Simulation summary

Ba4Ag3Sn in #25
functional: r²SCAN
width of the hyperbolic region: 0.00 eV
interband ε_2 averaged over 800–2500 nm: 25

Y5Ge2O12 in #12
functional: r²SCAN
Y 4d electron count per atom (filled states): 1.1
Y 4d-band center vs. E_F (occupied states): -2.07 eV
Ge 4s electron count per atom (filled states): 0.6
Ge 4s-band center vs. E_F (occupied states): -7.00 eV
Ge 4p electron count per atom (filled states): 0.9
Ge 4p-band center vs. E_F (occupied states): -4.12 eV

K2ErBiSe4 in #10
functional: r2SCAN+rVV10
electron band mass: 0.38 m0

ordered Hf0.75Zr0.25Pt in #6
functional: r²SCAN
C11: 260 GPa
C12: 170 GPa
C13: 148 GPa
C22: 283 GPa
C23: 158 GPa
C33: 213 GPa